Calculated properties

[GFN1-xTB (tight binding)] BN (P-6m2), +1% biaxial strain in the (0001) plane: energy relative to the unstrained cell = 6.032 meV/atom, mean in-plane stress, positive in tension = 10.21 GPa
[SevenNet-l3i5 (machine-learned potential)] rock-salt SnTe: bulk modulus = 39 GPa [expt.: bulk modulus 42 GPa (rock-salt)]
[DFT-HSE06] ScGaAlInO6 (R3), -0.75% uniaxial strain along [0001]: calculated band gap = 5.09 eV
[PET-OMAD-S (machine-learned potential)] orthorhombic Zr₃TiN₄ (Imma, #74): energy relative to the P4/mmm order = -0.170 meV/atom
[DFT-r2SCAN] rhombohedral Mg₂CdZn₂O₅ (R3m, #160), -1.5% uniaxial deformation along [0001]: mean electron effective mass = 0.27 electron masses
[rSCAN] tetragonal Hf₂N (P4₂/mnm, #136) (remark: doubtful: it includes the strain energy of another functional's geometry): formation energy = -1.43 eV per atom
[HSE06@PBE] GeBi₂Te₄, ultrathin sheet, +1.6% in-plane uniaxial strain perpendicular to the shortest lattice vector, other dimensions fixed: ionization potential = 5.50 eV
[r²SCAN+rVV10] triclinic ScNb₂VB₄ (P1, #1), ordering with P1 symmetry, 50% of pairs unlike: calculated band gap = 0.00 eV